First-principles data

Within HSE06 at r2SCAN's lattice, Sc on Si's site next to Si on C's site in 4H-SiC in P63mc (4H polytype, charge +4, Cs symmetry) (remark: further local modes may be missing) is found to have an interatomic distance d_Si–C from the defect Si, averaged over 3 adjacent C atoms of 1.856 Å.